Calculated properties

Task: estimate the BEEF-vdW on rescaled rev-vdW-DF2 geometries result for the PtSi(011) slab with one Sb atom substituted at the Pt site 1.0 Å below its Si-terminated surface (axis convention b < a < c, Sb relaxes away from the substitutional site) (remark: the same calculation in rev-vdW-DF2 missed its lab check on pure metals; reference state: metastable, as a structure with a displaced host atom lies lower).
Answer: segregation energy (from the like site 4.0 Å deep, negative if this site is favored) -2.80 eV

Q: What does HSE06 on r²SCAN geometries give for Mn on Al's site at the I2 stacking fault on (0001) in AlN (P63mc) (charge -1) (remark: not checked against measurements)?
A: The segregation energy (on the site nearest the fault plane, negative if bound, from the side of the polar fault on which the guest's energy is lower) is 0.100 eV and the segregation energy (on the lowest site near the fault, negative if bound, from the side of the polar fault on which the guest's energy is lower) is -0.025 eV.

Task: estimate the r2SCAN result for bismuth occupying the silicon site at a single Shockley fault with (4,2) stacking on the (0001) plane of hexagonal CSi (P6_3mc) (polytype 6H, Zhdanov numbers along the outward normal of the Si face, net charge +1) (remark: not checked against measurements).
Answer: segregation energy (on the site nearest the fault plane, negative if bound, from the side of the polar fault on which the guest's energy is lower) 0.082 eV and segregation energy (on the lowest site near the fault, negative if bound, from the side of the polar fault on which the guest's energy is lower) 0.027 eV

Task: estimate the RPBE on r²SCAN geometries result for Os_Au at the (111) CTB in cubic Au (Fm-3m) (remark: not checked against measurements; this method finds another magnetic state).
Answer: segregation energy (on the site nearest the fault plane, negative if bound) 0.065 eV and segregation energy (on the lowest site near the fault, negative if bound) 0.056 eV

Task: estimate the HSE06 on r²SCAN geometries (VASP) result for tin replacing aluminum at the intrinsic stacking fault on the (111) plane in cubic AlSb (F-43m) (net charge +1 e) (remark: not checked against measurements; uncertain by about 0.005 eV from the potential step across the fault).
Answer: segregation energy (on the site nearest the fault plane, negative if bound, from the side of the polar fault on which the guest's energy is lower) -0.004 eV and segregation energy (on the lowest site near the fault, negative if bound, from the side of the polar fault on which the guest's energy is lower) -0.005 eV

Task: estimate the PBEsol on rescaled r²SCAN geometries (VASP) result for carbon replacing arsenic at the intrinsic stacking fault on the (111) plane in cubic AsGa (F-43m) (net charge -1 e) (remark: not checked against measurements; uncertain by about 0.005 eV from the potential step across the fault).
Answer: segregation energy (on the site nearest the fault plane, negative if bound, from the side of the polar fault on which the guest's energy is lower) 0.056 eV and segregation energy (on the lowest site near the fault, negative if bound, from the side of the polar fault on which the guest's energy is lower) 0.015 eV

Q: What does PBEsol on r²SCAN geometries give for Co on Nb's site at the top of the slip by 1/2[1-11] on (110) in Nb (Im-3m) (remark: not checked against measurements; this method finds another magnetic state)?
A: The segregation energy (on the site nearest the fault plane, negative if bound) is 0.053 eV and the segregation energy (on the lowest site near the fault, negative if bound) is 0.031 eV.

Task: estimate the HSE06 on r²SCAN geometries result for V_Te at the coherent (111) twin interface in cubic TeZn (F-43m) (rotational twin, defect charge q = 0) (remark: not checked against measurements).
Answer: segregation energy (on the site nearest the fault plane, negative if bound) -0.003 eV and segregation energy (on the lowest site near the fault, negative if bound) 0.001 eV

Task: estimate the r²SCAN+rVV10 on rescaled rev-vdW-DF2 geometries result for In replacing one Si atom at a depth of 0.6 Å in Ni-terminated δ-Ni2Si(100) (axis convention b < a < c, In relaxes away from the substitutional site) (remark: the same calculation in rev-vdW-DF2 missed its lab check on pure metals; run without spin, though it may be magnetic).
Answer: segregation energy (from the like site 3.5 Å deep, negative if this site is favored) -1.06 eV

Task: estimate the PBEsol on r²SCAN geometries result for Re substituting for W at the unstable stacking fault for 1/2[11-1] slip on (112) in cubic W (Im-3m) (remark: not checked against measurements).
Answer: segregation energy (on the site nearest the fault plane, negative if bound) -0.352 eV

Q: What does PBEsol on r²SCAN geometries give for substitutional Be on the Zn site at the (11-20) prismatic stacking fault in hexagonal OZn (P6_3mc) (R = 1/2[1-101], q = 0) (remark: not checked against measurements)?
A: The segregation energy (on the site nearest the fault plane, negative if bound) is 0.042 eV and the segregation energy (on the lowest site near the fault, negative if bound) is -0.091 eV.

Task: estimate the RPBE on rescaled rev-vdW-DF2 geometries result for substitutional Cu at the Si site 0.6 Å below the Co/Si-terminated CoSi(100) surface (remark: the same calculation in rev-vdW-DF2 missed its lab check on pure metals).
Answer: segregation energy (from the like site 4.4 Å deep, negative if this site is favored) -0.10 eV

Task: estimate the PBEsol on rescaled r²SCAN geometries (VASP) result for interstitial Ar at the coherent twin boundary on (111) in Ge (Fd-3m) (charge 0) (remark: not checked against measurements).
Answer: segregation energy (on the lowest site in the fault, negative if bound) -1.296 eV

Q: What does r²SCAN+rVV10 on rescaled rev-vdW-DF2 geometries give for ruthenium replacing one aluminum atom in the outermost layer of the (110) surface of CoAl terminated by aluminum and cobalt (remark: the same calculation in rev-vdW-DF2 missed its lab check on pure metals; the slab may have a lower magnetic state; magnetic, but relaxed without spin; reference state: magnetic, but relaxed without spin)?
A: The segregation energy (from the like site 4.1 Å deep, negative if this site is favored) is -0.77 eV.

Q: What does PBEsol on r²SCAN geometries give for rhenium replacing silver at the intrinsic stacking fault on the (111) plane in cubic Ag (Fm-3m) (remark: not checked against measurements; this method finds another magnetic state)?
A: The segregation energy (on the site nearest the fault plane, negative if bound) is 0.095 eV and the segregation energy (on the lowest site near the fault, negative if bound) is 0.000 eV.

Q: What does r²SCAN (VASP) give for Os_Al at the (111) CTB in cubic Al (Fm-3m) (remark: not checked against measurements; the reference site may not be converged)?
A: The segregation energy (on the site nearest the fault plane, negative if bound) is -0.004 eV and the segregation energy (on the lowest site near the fault, negative if bound) is -0.016 eV.

Task: estimate the RPBE on r²SCAN geometries result for C occupying an interstitial site at a (111) extrinsic fault in cubic Cu (Fm-3m) (remark: not checked against measurements).
Answer: segregation energy (on the lowest site in the fault, negative if bound) -0.098 eV and segregation energy (on the lowest site near the fault, negative if bound) -0.101 eV

Task: estimate the r2SCAN result for Mo substituting for Ti at the unstable stacking fault for 1/2[1-10] slip on (110) in cubic NTi (Fm-3m) (remark: not checked against measurements).
Answer: segregation energy (on the site nearest the fault plane, negative if bound) -0.372 eV

Q: What does HSE06 on r²SCAN geometries give for As on Si's site at the coherent twin boundary on (111) in Si (Fd-3m) (charge +1) (remark: not checked against measurements)?
A: The segregation energy (on the site nearest the fault plane, negative if bound) is -0.013 eV.

Task: estimate the PBEsol on r²SCAN geometries result for Mg_Rh at the (111) CTB in cubic Rh (Fm-3m) (remark: not checked against measurements).
Answer: segregation energy (on the site nearest the fault plane, negative if bound) -0.099 eV and segregation energy (on the lowest site near the fault, negative if bound) -0.074 eV

Task: estimate the PBEsol on r²SCAN geometries result for He interstitial at the (111) intrinsic stacking fault in cubic Pt (Fm-3m) (remark: not checked against measurements; may be too low, as whole planes slid).
Answer: segregation energy (on the lowest site in the fault, negative if bound) -0.850 eV

Q: What does r2SCAN give for H interstitial at the (111) coherent twin boundary in cubic AsB (F-43m) (rotational twin, defect charge q = +1) (remark: not checked against measurements)?
A: The segregation energy (on the lowest site in the fault, negative if bound, from the side of the polar fault on which the guest's energy is lower) is -0.089 eV.

Task: estimate the r²SCAN (VASP) result for Sn on In's site at the coherent twin boundary on (111) in InP (F-43m) (a rotation twin, charge +1) (remark: not checked against measurements; uncertain by about 0.005 eV from the potential step across the fault).
Answer: segregation energy (on the site nearest the fault plane, negative if bound, from the side of the polar fault on which the guest's energy is lower) 0.016 eV and segregation energy (on the lowest site near the fault, negative if bound, from the side of the polar fault on which the guest's energy is lower) -0.001 eV

Task: estimate the HSE06 on r²SCAN geometries result for chlorine replacing tellurium at the intrinsic stacking fault on the (111) plane in cubic CdTe (F-43m) (net charge +1 e) (remark: not checked against measurements).
Answer: segregation energy (on the site nearest the fault plane, negative if bound, from the side of the polar fault on which the guest's energy is lower) -0.007 eV and segregation energy (on the lowest site near the fault, negative if bound, from the side of the polar fault on which the guest's energy is lower) -0.011 eV